r2SCAN on HSE06 geometries gives a zinc–beryllium defect pair (Zn_Al–Be_Al) in w-AlN (charge -1, spin 1/2, about Cs symmetry, nucleus: Zn with 4 N at 1.96 to 2.24 Å, part of the defect, 2.24 Å from the atom with the most spin) (remark: the isotropic part lacks core polarization) an a_iso(⁶⁷Zn) of -45.4 MHz and a Zn-67 anisotropic HFCC A_dip (A∥ = A_iso + 2A_dip) of 8.92 MHz.
HSE06 (partly with r2SCAN force constants) + T-matrix gives carbon-site magnesium (Mg_C) in 4H-SiC [P6_3mc] (4H polytype, quasi-cubic (k) C site, charge +4, Mg relaxed off the site, like an interstitial beside a vacancy) (remark: not checked against measurements; the defect's scattering is probably a little low; a charged defect's resonance can depend on the cell's size; from a small supercell, whose images affect the defect strongly; rough, as an atom is too loosely held to be harmonic) a lowest phonon scattering resonance frequency (sharp or broad) from phase-shift analysis of 1.0 THz.
r2SCAN+rVV10 predicts that the reaction CCl4(g) → CCl3* + Cl* (dissociative adsorption; CCl3 goes to the As atom and Cl to the Ga atom) at two bonded surface atoms (bare Ga and bare As) on bare GaAs(110) (1.35 nm² cell) has a d(C–As) at the TS (bond formed) of 4.06 angstrom, a d(Cl–Ga) at the TS (bond formed) of 2.35 angstrom, a transition-state interatomic distance of the C–Cl bond broken in the reaction of 2.40 angstrom and a lower bound on ν_imag at the transition state of 224 cm-1.
r2SCAN gives an O atom (bonded to 4 In; 3.51 Å from the defect) at interstitial H (charge -1; as a hydroxyl; nearest metals In at 2.6 Å, In at 2.7 Å, In at 2.7 Å, In at 3.0 Å and In at 3.1 Å) in amorphous In-Zn-O with In:Zn = 5:1 (remark: not checked against measurements; a learned potential made the glass; it may ionize in a larger cell; metals trap two of the electrons, and in HSE06 such forms are almost never as stable as charge +1; includes a lasting rearrangement of the glass; without the cell's charged background, about 0.2 eV higher per unit of positive charge; with the core hole its sign may differ) an initial-state O 1s core-level shift (CLS) from the mean O binding energy in the defect-free film of 0.07 eV and an initial-state O 1s core-level binding energy shift relative to the same atom in the defect-free structure of 0.32 eV.
LAK on r2SCAN geometries predicts that an O atom (neighbours Ga at 1.78 Å (which has 3 O), Ga at 1.85 Å (4 O); H at 2.20 Å; 2.04 Å from the defect) at an O vacancy with one H 3.7 Å away (charge 0; as H on metal; the missing O was bonded to 3 Ga; the metals nearest to the vacant site are Ga at 1.5 Å, Zn at 2.1 Å, Ga at 2.6 Å, Ga at 3.1 Å and In at 4.0 Å) in amorphous oxide with a metal composition of In:Ga:Zn = 1:4:1 (remark: a learned potential made the glass; this form is never the stable one in HSE06) has a s-channel spin population in the atom's projector augmented-wave sphere of 0.004 electrons and a p-orbital spin population in the atom's PAW sphere of 0.092 electrons.
HSE06 on r2SCAN+rVV10 geometries predicts that polar orthorhombic (Pca21) ZrO2 with Sc on 6.25% of the cation sites and V on 6.25% of the cation sites (stress-free, one quasi-random Zr28Sc2V2O64 cell, uniform polarization reversal through the tetragonal structure) (remark: not checked against measurements; the path passes a structure below both polar states) has a polarization switching barrier of 10.6 meV per formula unit.
r2SCAN+rVV10 gives the band of the skeletal bend at N bonded to two C, Ru and Ti (the lower in wavenumber of 2 such; one mode per cell) at the reacting site after the step Ti(NMe2)4 → Ti(NMe2)3* + NMe2* on Ru(0001) covered by a quarter monolayer of hcp-hollow O in a (2×2) structure (1.0 nm² cell) (remark: the product may have lower forms) a band composition (share of the assigned motion) of 33 %.
LDA predicts that anatase TiO2 co-doped with 4 Zn and 8 Sb on Ti sites per 12 formula units (lowest arrangement found, stress-free) (remark: the same calculation in r2SCAN+rVV10 missed its lab check; these methods wrongly put other TiO2 phases below rutile) has a total energy with respect to the rutile phase of 358.1 meV per formula unit.
rev-vdW-DF2 gives a bilayer of α-In2Se3-type In2Te3 (fourfold side down) sliding from AbBcA BaAcB to AbBcA CbBaC stacking (sites lettered from the bottom, anions in capitals) (remark: not checked against measurements; rough, as the gap is nearly or fully closed; a layer's own planes slip at some shifts, so it may keep its form only by symmetry; sensitive to the choice of valence shells) an interlayer binding energy (in AbBcA CbBaC stacking) of 17.41 meV/Å² and a peak interlayer shear stress (out of AbBcA CbBaC stacking) of 398 MPa.
PBEsol on HSE06 geometries predicts that yttrium-site aluminum (Al_Y) in C-type Y2O3 (charge +2, spin 1, on the Y site with 6 O at a mean 2.28 Å, about C2 symmetry, nucleus: Y with 6 O at 2.21 to 2.37 Å, 2.32 Å from the atom with the most spin, mean of 2 alike) has a net spin within the atom's Voronoi cell of -0.006 electrons.
r2SCAN+rVV10 predicts that the reaction Ge-O + NH3 → Ge-NH2 + H-O of one molecule with one Ge-O bond in GeO2 in non-crystalline form (at one 1.76 Å bond picked as typical, with the attacked Ge bonded to O at 1.74, O at 1.75, O at 1.76 and O at 1.77 Å, and the leaving O to 2 Ge at an angle of 126° to the bond) (remark: a learned potential made the glass; the attacked bond doesn't fully break) has a computed Γ-point electronic gap of the cell in the reaction's final state of 3.63 eV.
r2SCAN+rVV10 predicts that one H2 molecule in amorphous La2Si2O7 (at one cell's lowest site, centred 2.55 Å from the nearest atom of the undisturbed glass, closest contact H to O 2.25 Å) (remark: not checked against measurements; a learned potential made the glass) has an incorporation energy relative to the isolated gas species (negative if bound) of -0.05 eV and a zero-point energy correction to the solution energy of 0.13 eV.
r2SCAN+rVV10//rev-vdW-DF2 predicts that the conversion of adsorbed H2 and F into adsorbed HF and H on Si-terminated HfSi(210) (axes b < c < a) (remark: the same calculation in rev-vdW-DF2 missed its lab check) has an activation barrier with respect to the separately adsorbed reactants of 1.67 eV.
r2SCAN on HSE06 geometries gives Zn on Sn's site in rutile SnO2 [P42/mnm] (charge +1, spin 3/2, about Cs symmetry, nucleus: Sn with 6 O at 2.02 to 2.18 Å, 3.7 Å from the atom with the most spin, mean of 2 alike) (remark: a lower, rearranged state exists; the isotropic part lacks core polarization) an a_iso(¹¹⁹Sn) of 56.2 MHz and an A_dip(¹¹⁹Sn) (A∥ = A_iso + 2A_dip) of 1.80 MHz.
HSE06 predicts that Mn on Sb's site in BiSbTe3 [P2/m] (an ordered alloy) (remark: a further charge may be stable; this method missed its lab check) has a most positive stable charge state of 0.00 e and a q_min (lowest stable charge state) of -1 e.
RPBE on r2SCAN geometries gives iron diffusing by the vacancy mechanism in Mo2C [Pbcn] (on Mo's site, paired with a vacancy of Mo, axes a < c < b) (remark: not checked against measurements; activation energies built on it missed their lab check) an energy barrier for migration parallel to [100] of 2.67 eV, an upper bound on the barrier to 3D long-range migration, Em of 2.70 eV and an E_saddle,max (solute hops) − E_min (solute–vacancy pair) of 1.85 eV.
HSE06 on r2SCAN geometries gives an O atom (bonded to 3 In and 1 Zn; 3.84 Å from the defect) at interstitial H (charge +1; as a hydroxyl; nearest metals Zn at 2.5 Å, In at 2.5 Å, In at 2.8 Å, In at 2.9 Å and Ga at 2.9 Å) in amorphous oxide with a metal composition of In:Ga:Zn = 3:1:2 (remark: such values missed their lab check; a learned potential made the glass) a ¹⁷O QCC (C_Q) of 4.93 MHz.
r2SCAN-D4//ωB97X-D3(BJ) predicts that the reactant complex of the gas-phase protolysis Pt(CH3O)(CH3)2Cp + CH3OH → Pt(CH3O)2(CH3)Cp + CH4 (singlet) (remark: not checked against measurements) has an enthalpy at 298 K with respect to the infinitely separated reactants of -43.7 kJ/mol.
r2SCAN ΔSCF on r2SCAN+rVV10 geometries predicts that a surface Hf atom (bonded to 6 O, and to N of the adsorbate; 0.6 Å below the adsorbate-free surface's top heavy atom) beside intact adsorbed HfCp(NMe2)3 on bare monoclinic HfO2(001) (coverage 0.95 per nm²) (remark: its lab check passed, but had no case like this; the surface is metastable, as it has a lower form; partly dissociated, with a bond stretched by over 18%; a bond of the surface opens; less sure for a transition metal in a compound) has a Hf 4f7/2 BE shift from the substrate signal of -0.21 eV, a Hf 4f7/2 core-level shift excluding final-state screening, relative to the same line of the substrate of -0.16 eV and a final-state component of the Hf 4f7/2 CLS (referenced to the substrate line) of -0.05 eV.
RPBE on r2SCAN geometries gives Os migration by the vacancy mechanism in NbSi2 [P6222] (on Nb's site, paired with a vacancy of Nb) (remark: the same calculation in r2SCAN missed its lab check; an upper bound) a diffusion activation energy at constant vacancy concentration of 4.55 eV.
HSE06 (partly with r2SCAN force constants) + T-matrix and Boltzmann transport predicts that Au on Ga's site in β-Ga2O3 [C2/m] (octahedral Ga site, neutral, 1e20 defects/cm³, averaged over directions) (remark: the same calculation in r2SCAN missed its lab check; probably a little high, from the phonon mesh) has a drop in κ_lat at T = 300 K of 18 % and an additional thermal resistivity at 300 K of 14 m K/kW.
ωB97M-V/C-PCM//B3LYP-D4 predicts that the nucleophilic cleavage by F⁻ of the Si–N bond in the Si(OH)3-NHSiH3 cluster model of Si3N4 in aqueous media (2 further explicit waters, etchant at 1 mol/L, associative path) (remark: this method missed its lab check) has a Gibbs free energy of the product complex relative to the separated reactants at 25 °C of -11.1 kJ/mol.
RPBE//rev-vdW-DF2 predicts that SiH3SiH2SiH2* → SiH2SiH2* + SiH3* on the Mo/Si-terminated tetragonal MoSi2(110) surface (remark: a bond is so stretched that an adsorbate may be little more than its pieces) has a barrier height from the adsorbed reactant to the transition state of 0.40 eV.
rev-vdW-DF2 on r2SCAN+rVV10 geometries predicts that the reaction Si-H + HBr → Si-Br + H2 of one molecule with one Si-H bond in amorphous hydrogenated silicon with 10 at.% hydrogen content (simulated as H12Si108) (mean over 2 typical bonds) (remark: barely checked against measurements; a learned potential made the glass; some cells of the glass have a lower form; probably about 0.2 eV too low, to judge by coupled cluster on molecules; the molecule may have easier ways to react) has an ETS (vs. free gas + empty glass) of 1.03 eV.